DFT results

BiAuO3 [Pnma], O vacancy defect (Vac_O), position 8d, fractional coordinates 0.12, 0.55, 0.69, host decomposition products as chemical reservoirs by r²SCAN+rVV10 with HSE06 band edges (remark: further charges may be stable) -> formation energy with Fermi level in mid gap 1.58 eV
BaSe2 [C2/c], interstitial H atom (H_i), Δμ at the growth limit of lowest defect ΔHf by r²SCAN+rVV10 with HSE06 band edges -> formation energy with Fermi level in mid gap 1.38 eV
Mg2Sn2As3P [C2], Li at the Mg position (Li_Mg), Δμ at the growth limit of lowest defect ΔHf by r²SCAN+rVV10 with HSE06 band edges -> formation energy with Fermi level in mid gap 0.79 eV
Al2SbAs [I-42d], C on As's site, in the growth that favours it most by r²SCAN+rVV10 with HSE06 band edges -> formation energy with Fermi level in mid gap 1.03 eV
chalcopyrite Ga2SbAs, As-on-Sb antisite defect (As_Sb), Δμ at the growth limit of lowest defect ΔHf by r²SCAN+rVV10 with HSE06 band edges -> formation energy with Fermi level in mid gap 0.03 eV
MgZnSeS [R3m], Li at the Zn position (Li_Zn), Δμ at the growth limit of lowest defect ΔHf by r²SCAN with HSE06 band edges (remark: further charges may be stable) -> formation energy with Fermi level in mid gap 0.10 eV
Sc2TeSe2 [Immm], Zr on Sc's site, in the growth that favours it most by r²SCAN+rVV10 with HSE06 band edges -> formation energy with Fermi level in mid gap 0.05 eV
Cs3AsS4 [Pnma], F at the S position (F_S), 4c site (0.21, 0.25, 0.75), most favorable growth conditions for this defect by r²SCAN+rVV10 with HSE06 band edges (remark: further charges may be stable) -> formation energy with Fermi level in mid gap 0.76 eV
Sr2PO3N [Pnma], interstitial Sr, in the growth that favours it most by r²SCAN with HSE06 band edges (remark: further charges may be stable) -> formation energy with Fermi level in mid gap 5.57 eV
Mg4HgS5 [R3m], Li at the Hg position (Li_Hg), Δμ at the growth limit of lowest defect ΔHf by r²SCAN with HSE06 band edges -> formation energy with Fermi level in mid gap -0.06 eV
SrCa3Te4 [Cmmm], Ca-on-Sr antisite defect (Ca_Sr), Δμ at the growth limit of lowest defect ΔHf by r²SCAN+rVV10 with HSE06 band edges -> formation energy with Fermi level in mid gap -0.06 eV
Ca2CuZn2P3 [P63/mmc], Al on Zn's site, in the growth that favours it most by r²SCAN with HSE06 band edges -> formation energy with Fermi level in mid gap 0.58 eV